Calculations on the H2SO4-assisted hydrolysis of the Si-O bond of Si(OH)3-OH in aqueous solution (associative mechanism, 3 additional explicit waters, preformed etchant complex at 1 mol/L) with ωB97M-V/SMD//B3LYP-D4 (remark: this method missed its lab check) yield a gas-phase electronic part of the Gibbs energy barrier at 25 °C of -99.4 kJ/mol, a continuum solvation part of the Gibbs energy barrier at 25 °C of 90.5 kJ/mol, a zero-point part of the Gibbs energy barrier at 25 °C of 13.8 kJ/mol, a thermal enthalpy part of the Gibbs energy barrier at 25 °C of -3.0 kJ/mol and an entropic (-TΔS) part of the Gibbs energy barrier at 25 °C of 58.7 kJ/mol.

Calculations on aqueous-phase scission of the silicon–oxygen bond in SiF3-OSiH3 (a molecular model for SiO2) by the HF2⁻ ion (associative pathway, 4 additional explicit waters, etchant concentration 1 mol/L) with ωB97M-V/SMD//B3LYP-D4 (remark: this method missed its lab check) yield a gas-phase electronic part of the Gibbs energy barrier at 25 °C of 40.7 kJ/mol, a continuum solvation part of the Gibbs energy barrier at 25 °C of -2.7 kJ/mol, a zero-point part of the Gibbs energy barrier at 25 °C of -5.9 kJ/mol, a thermal enthalpy part of the Gibbs energy barrier at 25 °C of 3.7 kJ/mol and an entropic (-TΔS) part of the Gibbs energy barrier at 25 °C of -9.9 kJ/mol.

Calculations on the aqueous cleavage of the W-O bond of WO2(OH)-OWO2OH (a cluster model of WO3) by F⁻ (2 further explicit waters, etchant at 1 mol/L, a path on which the metal first binds the new group) with ωB97M-V/SMD//B3LYP-D4 (remark: this method missed its lab check; the metal has fewer neighbors than in many solids, so may react far more easily than its film; the metal may hold too few waters; ωB97M-V's barriers on metals are below measured ones; forms with a further bridge, which can be much lower, were left out) yield a gas-phase electronic part of the Gibbs energy barrier at 25 °C of 25.7 kJ/mol, a continuum solvation part of the Gibbs energy barrier at 25 °C of 25.0 kJ/mol, a zero-point part of the Gibbs energy barrier at 25 °C of -16.1 kJ/mol, a thermal enthalpy part of the Gibbs energy barrier at 25 °C of -2.6 kJ/mol and an entropic (-TΔS) part of the Gibbs energy barrier at 25 °C of 5.4 kJ/mol.

With ωB97M-V/SMD//B3LYP-D4, we obtain for the aqueous reaction of water with the MoO3 model cluster MoO2(OH)-OMoO2OH that breaks the Mo–O bond (extra explicit H2O: 6, medium: pure water, reaction: hydrolysis) (remark: this method missed its lab check; the metal has fewer neighbors than in many solids, so may react far more easily than its film; the metal may hold too few waters; ωB97M-V's barriers on metals are below measured ones; forms with a further bridge, which can be much lower, were left out) a gas-phase electronic part of the Gibbs energy barrier at 25 °C of 22.4 kJ/mol, a continuum solvation part of the Gibbs energy barrier at 25 °C of 23.3 kJ/mol, a zero-point part of the Gibbs energy barrier at 25 °C of -2.3 kJ/mol, a thermal enthalpy part of the Gibbs energy barrier at 25 °C of -3.5 kJ/mol and an entropic (-TΔS) part of the Gibbs energy barrier at 25 °C of 9.0 kJ/mol.

With ωB97M-V/SMD//B3LYP-D4, we obtain for Si(CH3)(OH)2–OSiH3 + OH⁻(aq) (Si–O cleavage, low-k SiCOH cluster model) (+1 explicit H2O, [etchant] = 1 M, associative route) (remark: this method missed its lab check; with so few waters the barrier may be far off) a gas-phase electronic part of the Gibbs energy barrier at 25 °C of 22.0 kJ/mol, a continuum solvation part of the Gibbs energy barrier at 25 °C of 27.9 kJ/mol, a zero-point part of the Gibbs energy barrier at 25 °C of -1.8 kJ/mol, a thermal enthalpy part of the Gibbs energy barrier at 25 °C of -2.9 kJ/mol and an entropic (-TΔS) part of the Gibbs energy barrier at 25 °C of 7.7 kJ/mol.

With ωB97M-V/SMD//B3LYP-D4, we obtain for Si(OH)3-Si(SiH3)2GeH3 as a SiGe cluster model, Si-Si bond oxidized by HO2⁻(aq) (with 3 extra water molecules treated explicitly, 1 mol L⁻¹ etchant, oxidation via a multistep mechanism) (remark: this method missed its lab check) a gas-phase electronic part of the Gibbs energy barrier at 25 °C of 24.0 kJ/mol, a continuum solvation part of the Gibbs energy barrier at 25 °C of 18.4 kJ/mol, a zero-point part of the Gibbs energy barrier at 25 °C of -4.3 kJ/mol, a thermal enthalpy part of the Gibbs energy barrier at 25 °C of -0.9 kJ/mol and an entropic (-TΔS) part of the Gibbs energy barrier at 25 °C of 2.8 kJ/mol.

Calculations on Si-Si bond oxidation by H2O2 in water (silicon cluster model Si(SiH3)F2-SiH3) (with 2 extra water molecules treated explicitly, 1 mol L⁻¹ etchant, oxidation via a multistep mechanism) with ωB97M-V/SMD//B3LYP-D4 (remark: this method missed its lab check) yield a gas-phase electronic part of the Gibbs energy barrier at 25 °C of 72.7 kJ/mol, a continuum solvation part of the Gibbs energy barrier at 25 °C of -53.9 kJ/mol, a zero-point part of the Gibbs energy barrier at 25 °C of -2.5 kJ/mol, a thermal enthalpy part of the Gibbs energy barrier at 25 °C of -2.7 kJ/mol and an entropic (-TΔS) part of the Gibbs energy barrier at 25 °C of 56.0 kJ/mol.